{"formula": "tetragonal P42/nmc ZrO2 with Mg substituting 9.38% of the cation sites and charge-compensating vacancies on 4.69% of the O sites", "case": "no applied stress, one SQS realization with cell contents Zr29Mg3O61", "xc": "r2SCAN+rVV10", "Bader charge of Mg (average) [e]": 1.77, "Bader charge of Zr (average) [e]": 2.69, "Bader charge of O (average) [e]": -1.37}
{"formula": "gaseous Pt(CO)4", "case": "name: tetracarbonylplatinum", "xc": "B2GP-PLYP-D3(BJ)//ωB97X-D3(BJ)", "remark": "not checked against measurements", "vertical ionization potential [eV]": 9.42, "EA (adiabatic, anion made up of loosely associated fragments) [eV]": 0.69, "negative-ion vertical detachment energy (ion made up of loosely held fragments) [eV]": 1.43}